First-principles data

Task: estimate the r2SCAN+rVV10 shifted to the HSE06 gap result for C4H4O4N2 (P21/c).
Answer: direct absorption edge (α = 1 μm⁻¹) 2.84 eV, computed offset of the absorption onset above the band gap 0.00 eV, direct absorption edge (α = 10 μm⁻¹) 2.88 eV, direct optical absorption coefficient α at λ = 589 nm 0.00 per μm and ideal PCE at 0.5 μm absorber thickness (direct transitions only) 6.6 %

Task: estimate the r2SCAN+rVV10 shifted to the HSE06 gap result for CsPbScI₆ (P312).
Answer: direct absorption edge (α = 1 μm⁻¹) 3.47 eV, computed offset of the absorption onset above the band gap 0.05 eV, direct absorption edge (α = 10 μm⁻¹) 3.47 eV, direct optical absorption coefficient α at λ = 589 nm 0.00 per μm and ideal PCE at 0.5 μm absorber thickness (direct transitions only) 1.4 %

Task: estimate the r2SCAN+rVV10 shifted to the HSE06 gap result for Cs6AgCl5 (C2/m).
Answer: direct absorption edge (α = 1 μm⁻¹) 3.22 eV, computed offset of the absorption onset above the band gap 0.04 eV, direct absorption edge (α = 10 μm⁻¹) 3.31 eV, direct optical absorption coefficient α at λ = 589 nm 0.00 per μm and ideal PCE at 0.5 μm absorber thickness (direct transitions only) 2.7 %

Q: What does r2SCAN+rVV10 shifted to the HSE06 gap give for CsNaAg₂Cl₄ (I222)?
A: The direct absorption edge (α = 1 μm⁻¹) is 4.23 eV, the computed offset of the absorption onset above the band gap is 0.98 eV, the direct absorption edge (α = 10 μm⁻¹) is 4.83 eV, the direct optical absorption coefficient α at λ = 589 nm is 0.00 per μm and the ideal PCE at 0.5 μm absorber thickness (direct transitions only) is 0.0 %.

Q: What does r2SCAN+rVV10 shifted to the HSE06 gap give for C6H16Ag2Cl4N2 (P21/c)?
A: The direct absorption edge (α = 1 μm⁻¹) is 4.61 eV, the computed offset of the absorption onset above the band gap is 0.14 eV, the direct absorption edge (α = 10 μm⁻¹) is 4.96 eV, the direct optical absorption coefficient α at λ = 589 nm is 0.00 per μm and the ideal PCE at 0.5 μm absorber thickness (direct transitions only) is 0.0 %.

Task: estimate the r2SCAN+U shifted to the HSE06 gap result for K3CeCl6 (R-3).
Answer: direct absorption edge (α = 1 μm⁻¹) 6.38 eV, computed offset of the absorption onset above the band gap 1.50 eV, direct absorption edge (α = 10 μm⁻¹) 7.27 eV, direct optical absorption coefficient α at λ = 589 nm 0.00 per μm and ideal PCE at 0.5 μm absorber thickness (direct transitions only) 0.0 %

Task: estimate the r2SCAN+U+rVV10 shifted to the HSE06 gap result for K₂PbVCl₆ (P-1).
Answer: direct absorption edge (α = 1 μm⁻¹) 3.68 eV, computed offset of the absorption onset above the band gap 0.11 eV, direct absorption edge (α = 10 μm⁻¹) 5.42 eV, direct optical absorption coefficient α at λ = 589 nm 0.00 per μm and ideal PCE at 0.5 μm absorber thickness (direct transitions only) 0.6 %

Q: What does r2SCAN+U shifted to the HSE06 gap give for CaMnO2Br (C2/m)?
A: The direct absorption edge (α = 1 μm⁻¹) is 2.97 eV, the computed offset of the absorption onset above the band gap is 0.15 eV, the direct absorption edge (α = 10 μm⁻¹) is 3.53 eV, the direct optical absorption coefficient α at λ = 589 nm is 0.00 per μm and the ideal PCE at 0.5 μm absorber thickness (direct transitions only) is 4.5 %.